{"formula": "IrCo₅Nb₂", "sg": "Amm2, no. 38", "xc": "DFT-r2SCAN", "modulus of rigidity [GPa]": 101, "modulus of elasticity [GPa]": 262, "lateral contraction ratio ν": 0.29, "density [g cm⁻³]": 11, "bulk modulus B [GPa]": 206, "universal elastic anisotropy index": 0.12}
{"formula": "Sr₃Ba₅", "sg": "Pmm2, no. 25", "xc": "DFT-r2SCAN", "modulus of rigidity [GPa]": 6.5, "modulus of elasticity [GPa]": 15.9, "lateral contraction ratio ν": 0.23, "density [g cm⁻³]": 3.14, "bulk modulus B [GPa]": 9.7, "universal elastic anisotropy index": 0.30}
{"formula": "Y12Co6Bi", "sg": "Im-3", "xc": "DFT-r2SCAN", "modulus of rigidity [GPa]": 31.4, "modulus of elasticity [GPa]": 79.2, "lateral contraction ratio ν": 0.26, "density [g cm⁻³]": 5.82, "bulk modulus B [GPa]": 55.2, "universal elastic anisotropy index": 0.00}
{"formula": "La4RhIrSe2", "sg": "P2/m", "xc": "r2SCAN+rVV10", "modulus of rigidity [GPa]": 32.1, "modulus of elasticity [GPa]": 84.1, "lateral contraction ratio ν": 0.31, "density [g cm⁻³]": 7.64, "bulk modulus B [GPa]": 74.7, "universal elastic anisotropy index": 0.54}
{"formula": "In₂Sc₃Te₆", "sg": "C2/m, no. 12", "xc": "r2SCAN+rVV10", "modulus of rigidity [GPa]": 23.4, "modulus of elasticity [GPa]": 57.8, "lateral contraction ratio ν": 0.23, "density [g cm⁻³]": 5.54, "bulk modulus B [GPa]": 36.1, "universal elastic anisotropy index": 0.59}
{"formula": "Cu₂Ir₂Ca₃Si₄", "sg": "Immm, no. 71", "xc": "DFT-r2SCAN", "modulus of rigidity [GPa]": 64.5, "modulus of elasticity [GPa]": 161, "lateral contraction ratio ν": 0.25, "density [g cm⁻³]": 6.16, "bulk modulus B [GPa]": 107, "universal elastic anisotropy index": 0.13}
{"formula": "V₃AsTe₃", "sg": "P6₃/m, no. 176", "xc": "DFT-r2SCAN", "modulus of rigidity [GPa]": 38.0, "modulus of elasticity [GPa]": 88.1, "lateral contraction ratio ν": 0.16, "density [g cm⁻³]": 5.96, "bulk modulus B [GPa]": 42.6, "universal elastic anisotropy index": 0.15}
{"formula": "Cu₃FeTi₈", "sg": "P4/mmm, no. 123", "xc": "DFT-r2SCAN", "modulus of rigidity [GPa]": 63.9, "modulus of elasticity [GPa]": 166, "lateral contraction ratio ν": 0.30, "density [g cm⁻³]": 5.83, "bulk modulus B [GPa]": 139, "universal elastic anisotropy index": 0.61}